hydroxylated (0001) surface of wurtzite ZnO with 5.6 bridging OH groups per nm², C atom (in C8H24N4Ta; bonded to 3 H and N; one of 8 alike) of the adsorbed product of the step O-H* + Ta(NMe2)5 → O-Ta(NMe2)4* + HNMe2, surface coverage 0.92 nm⁻² by HSE06 ΔSCF on r2SCAN+rVV10 geometries (remark: not checked against measurements; the slab has an unscreened polarization field; the product may have lower forms) → core-level C 1s binding-energy shift (relative to C bonded to 3 H and N in gaseous Ta(NMe2)5) -2.42 eV
α-cristobalite SiO2(101) with 2.4 OSiMe3 and 2.4 OH per nm², C atom (in a molecule with no bond to the surface; bonded to 3 H and C; C-C 1.53 Å) of intact adsorbed 2,2,6,6-tetramethyl-3,5-heptanedione (enol), coverage 0.61 per nm² by r2SCAN ΔSCF on r2SCAN+rVV10 geometries (remark: not checked against measurements; one of several forms of this termination) → core-level C 1s binding-energy shift (relative to C bonded to 3 H and C in gaseous Hthd, a mean over 3 such atoms) -0.85 eV, initial-state part of the C 1s shift (relative to C bonded to 3 H and C in gaseous Hthd, a mean over 3 such atoms) -0.05 eV, final-state (screening) part of the C 1s shift (relative to C bonded to 3 H and C in gaseous Hthd, a mean over 3 such atoms) -0.80 eV
bare AlN(10-10), C atom (bonded to 2 H, N and C; C-N 1.51 Å, C-C 1.52 Å) of intact adsorbed Hf(NEtMe)4, coverage 0.59 per nm² by HSE06 ΔSCF on r2SCAN+rVV10 geometries (remark: not checked against measurements; partly dissociated, with a bond stretched by over 18%; at best metastable, as a reacted form is lower) → core-level C 1s binding-energy shift (relative to C bonded to 2 H, N and C in gaseous Hf(NEtMe)4) -0.62 eV
clean MgO(100) slab, C atom (bonded to H, O and 2 C; one of 4 alike) of intact adsorbed Ti(OiPr)4, surface coverage 0.57 nm⁻² by PBEsol ΔSCF on r2SCAN+rVV10 geometries (remark: not checked against measurements) → core-level C 1s binding-energy shift (relative to C bonded to H, O and 2 C in gaseous Ti(OiPr)4) -1.00 eV
bare 4H-SiC(11-20), C atom (in CH3; bonded to 3 H, and to Si of the surface) of reacted SiMe3(NMe2) (split into C4H12NSi (on C and Si) and CH3 (on Si)), coverage 0.93 per nm² by HSE06 ΔSCF on r2SCAN+rVV10 geometries (remark: not checked against measurements; other products may be lower) → core-level C 1s binding-energy shift (relative to C bonded to 3 H and Si in gaseous SiMe3(NMe2)) -0.90 eV
hydroxylated (-111) surface of monoclinic HfO2 with 2.3 terminal and 2.3 bridging OH groups per nm², C atom (in C9H23HfN3; bonded to 3 H and N; one of 3 alike) of the adsorbed product of the step O-Hf(NEtMe)3* + O → O-Hf(NEtMe)2(NMeCHMe)* + OH (earlier: Hf(NEtMe)4 binds at O-H and loses NEtMe as HNEtMe), surface coverage 0.76 nm⁻² by PBEsol ΔSCF on r2SCAN+rVV10 geometries (remark: not checked against measurements; the product may have lower forms) → core-level C 1s binding-energy shift (relative to C bonded to 3 H and N in gaseous Hf(NEtMe)4, a mean over 4 such atoms) -0.60 eV
W(110) (clean surface), C atom (in C8H23HfN4; bonded to 3 H and N; one of 7 alike) of reacted Hf(NMe2)4 (split into C8H23HfN4 (on W) and H (on W)), surface coverage 0.88 nm⁻² by RPBE ΔSCF on r2SCAN+rVV10 geometries (remark: not checked against measurements; other products may be lower) → core-level C 1s binding-energy shift (relative to C bonded to 3 H and N in gaseous Hf(NMe2)4, a mean over 8 such atoms, after adding the adsorbate-free surface's work function) -0.63 eV
NH/TiN(111) (1 ML, bulk-continuation N sites), C atom (bonded to H, O and 2 C) of intact adsorbed AlMe2(OiPr), surface coverage 1.08 nm⁻² by RPBE ΔSCF on r2SCAN+rVV10 geometries (remark: not checked against measurements; an idealized termination; the hole is probably overscreened in this small cell) → core-level C 1s binding-energy shift (relative to C bonded to H, O and 2 C in gaseous AlMe2(OiPr), after adding the adsorbate-free surface's work function) -2.35 eV
a-Si3N4 with 4.3 NH2/nm² and 4.3 NH/nm², C atom (in C11H20O2; bonded to H and 2 C) of reacted 2,2,6,6-tetramethyl-3,5-heptanedione (enol) (inserted into a surface Si-N bond), surface coverage 0.43 nm⁻² by r2SCAN ΔSCF on r2SCAN+rVV10 geometries (remark: not checked against measurements; one small patch, and a learned potential made the glass; the surface is metastable, as it has a lower form; other products may be lower) → core-level C 1s binding-energy shift (relative to C bonded to H and 2 C in gaseous Hthd) -1.76 eV, initial-state part of the C 1s shift (relative to C bonded to H and 2 C in gaseous Hthd) -0.73 eV, final-state (screening) part of the C 1s shift (relative to C bonded to H and 2 C in gaseous Hthd) -1.03 eV
am-InGaZnO4 with a surface OH concentration of 6.9 per nm², C atom (bonded to 3 H and C; one of 6 alike) of intact adsorbed SiH2(NHtBu)2, surface coverage 0.43 nm⁻² by r2SCAN ΔSCF on r2SCAN+rVV10 geometries (remark: not checked against measurements; one small patch, and a learned potential made the glass; the surface is metastable, as it has a lower form; a bond of the surface opens) → core-level C 1s binding-energy shift (relative to C bonded to 3 H and C in gaseous SiH2(NHtBu)2) -0.50 eV, initial-state part of the C 1s shift (relative to C bonded to 3 H and C in gaseous SiH2(NHtBu)2) 0.04 eV, final-state (screening) part of the C 1s shift (relative to C bonded to 3 H and C in gaseous SiH2(NHtBu)2) -0.54 eV
bare anatase-phase TiO2 (101) substrate, C atom (bonded to 3 H and Si; one of 3 alike) of intact adsorbed SiMe3(OMe), surface coverage 0.86 nm⁻² by r2SCAN ΔSCF on r2SCAN+rVV10 geometries (remark: not checked against measurements) → core-level C 1s binding-energy shift (relative to C bonded to 3 H and Si in gaseous SiMe3(OMe)) 0.22 eV, initial-state part of the C 1s shift (relative to C bonded to 3 H and Si in gaseous SiMe3(OMe)) 1.10 eV, final-state (screening) part of the C 1s shift (relative to C bonded to 3 H and Si in gaseous SiMe3(OMe)) -0.88 eV
SiO2/4H-SiC(1-100) stack, C atom (bonded to 3 Si at 1.79 to 1.80 Å; 1.7 Å from the defect's centre; 0.4 Å into the 4H-SiC from the interface) at interstitial H (charge -1; 1.2 Å into the amorphous SiO2 from the interface) in a stack by HSE06 ΔSCF (remark: atoms' shifts narrowly missed their lab check; one small model of the interface; its carriers may lie in a trap of the stack's own; the H stays a proton, with its electrons on the stack's own atoms) → core-level C 1s binding-energy shift (relative to the same atom without the defect) -3.69 eV
clean InP(110) slab, C atom (bonded to 3 H and C; one of 2 alike) of intact adsorbed iPrOH, surface coverage 0.68 nm⁻² by PBEsol ΔSCF on r2SCAN+rVV10 geometries (remark: not checked against measurements) → core-level C 1s binding-energy shift (relative to C bonded to 3 H and C in gaseous iPrOH, a mean over 2 such atoms) -0.74 eV
cubic diamond (carbon), (Be_C–Mg_C) defect complex, charge -2, atom: C with 3 C at 1.51 to 1.55 Å, 1 Be at 1.61 Å and 1 Mg at 2.25 Å, 1.6 Å from the defect by HSE06 ΔSCF on r2SCAN geometries (remark: such values missed their lab check; one k-point can split like atoms by about 0.3 eV) → core-level C 1s binding-energy shift (relative to the perfect crystal) -3.11 eV
Ir(111) (clean surface), C atom (in C8H20N2Si; bonded to 2 H, N and C; one of 4 alike) of reacted SiH2(NEt2)2 (split into C8H20N2Si (on Ir) and 2 × H (on Ir)), surface coverage 0.63 nm⁻² by RPBE ΔSCF on r2SCAN+rVV10 geometries (remark: not checked against measurements; other products may be lower; a charge-transfer final state, so the main line may lie higher) → core-level C 1s binding-energy shift (relative to C bonded to 2 H, N and C in gaseous SiH2(NEt2)2, after adding the adsorbate-free surface's work function) 0.12 eV
am-Al2O3 with a surface OH concentration of 7.2 per nm², C atom (bonded to 2 C and Si) of intact adsorbed SiPh(OMe)3, surface coverage 0.45 nm⁻² by r2SCAN ΔSCF on r2SCAN+rVV10 geometries (remark: not checked against measurements; one small patch, and a learned potential made the glass; the surface is metastable, as it has a lower form) → core-level C 1s binding-energy shift (relative to C bonded to 2 C and Si in gaseous SiPh(OMe)3) 0.18 eV, initial-state part of the C 1s shift (relative to C bonded to 2 C and Si in gaseous SiPh(OMe)3) 0.88 eV, final-state (screening) part of the C 1s shift (relative to C bonded to 2 C and Si in gaseous SiPh(OMe)3) -0.70 eV
(0001) face of ruthenium with 25% of its hcp hollows filled by oxygen in a 2×2 superstructure, C atom (in C12H9Co2O6; bonded to O and Co, and to O and Ru of the surface) of reacted dicobalt hexacarbonyl tert-butylacetylene (split into C12H9Co2O6 (on O and Ru) and H (on Ru)), surface coverage 0.57 nm⁻² by PBEsol ΔSCF on r2SCAN+rVV10 geometries (remark: not checked against measurements; other products may be lower) → core-level C 1s binding-energy shift (relative to C bonded to O and Co in gaseous CCTBA, a mean over 6 such atoms, after adding the adsorbate-free surface's work function) -1.41 eV
hydroxylated monoclinic ZrO2 (001) facet with 7.5 μ-OH groups per nm², C atom (in C2H3O2; bonded to 3 H and C) of reacted acetic acid (split into C2H3O2 (on Zr) and H (on O)), surface coverage 0.93 nm⁻² by HSE06 ΔSCF on r2SCAN+rVV10 geometries (remark: not checked against measurements; other products may be lower) → core-level C 1s binding-energy shift (relative to C bonded to 3 H and C in gaseous AcOH) -1.47 eV
clean GaN(10-10) slab, C atom (bonded to O and 2 C, and to N of the surface) of intact adsorbed acetylacetone (enol), surface coverage 1.01 nm⁻² by r2SCAN ΔSCF on r2SCAN+rVV10 geometries (remark: not checked against measurements; at best metastable, as a reacted form is lower) → core-level C 1s binding-energy shift (relative to C bonded to O and 2 C in gaseous Hacac, 1.31, 1.38 and 1.49 Å from its heavy neighbours) -0.64 eV, initial-state part of the C 1s shift (relative to C bonded to O and 2 C in gaseous Hacac, 1.31, 1.38 and 1.49 Å from its heavy neighbours) 0.92 eV, final-state (screening) part of the C 1s shift (relative to C bonded to O and 2 C in gaseous Hacac, 1.31, 1.38 and 1.49 Å from its heavy neighbours) -1.56 eV
Si(100)-(2×1), with one NH2 and one H on each dimer, and every NH2 on the same side of the row, C atom (bonded to 3 H and C; one of 3 alike) of intact adsorbed GaEt3, coverage 0.85 per nm² by HSE06 ΔSCF on r2SCAN+rVV10 geometries (remark: not checked against measurements) → core-level C 1s binding-energy shift (relative to C bonded to 3 H and C in gaseous GaEt3) -1.84 eV
Mo(110) (clean surface), C atom (bonded to H and 2 C, and to Mo of the surface; one of 2 alike) of intact adsorbed CpH, surface coverage 0.89 nm⁻² by PBEsol ΔSCF on r2SCAN+rVV10 geometries (remark: not checked against measurements) → core-level C 1s binding-energy shift (relative to C bonded to H and 2 C in gaseous CpH, C-C 1.35 to 1.46 Å, after adding the adsorbate-free surface's work function) -1.14 eV
bare θ-TaN(0001), ending in Ta, C atom (in C2H3O; bonded to 3 H and C) of reacted acetic acid (split into C2H3O (on Ta), O (on Ta) and H (on Ta)), surface coverage 1.12 nm⁻² by r2SCAN ΔSCF on r2SCAN+rVV10 geometries (remark: not checked against measurements; the surface is metastable, as it has a lower form; other products may be lower) → core-level C 1s binding-energy shift (relative to C bonded to 3 H and C in gaseous AcOH, after adding the adsorbate-free surface's work function) -1.72 eV, initial-state part of the C 1s shift (relative to C bonded to 3 H and C in gaseous AcOH, after adding the adsorbate-free surface's work function) 0.79 eV, final-state (screening) part of the C 1s shift (relative to C bonded to 3 H and C in gaseous AcOH, after adding the adsorbate-free surface's work function) -2.51 eV
Co(0001) (clean surface), C atom (bonded to N and 2 C) of intact adsorbed benzotriazole, surface coverage 1.19 nm⁻² by PBEsol ΔSCF on r2SCAN+rVV10 geometries (remark: not checked against measurements) → core-level C 1s binding-energy shift (relative to C bonded to N and 2 C in gaseous benzotriazole, 1.36, 1.39 and 1.41 Å from its heavy neighbours, after adding the adsorbate-free surface's work function) -0.88 eV
Si2N2O (Cmc21), C on N's site next to C on N's site, charge +2, atom: C with 1 C at 1.42 Å and 3 Si at 1.88 to 1.94 Å, part of the defect by r2SCAN ΔSCF (remark: such values missed their lab check; less sure, as charge may have moved towards the hole) → core-level C 1s binding-energy shift (relative to C on N's site at charge -1) 5.35 eV, final-state (screening) part of the C 1s shift (relative to C on N's site at charge -1) -0.34 eV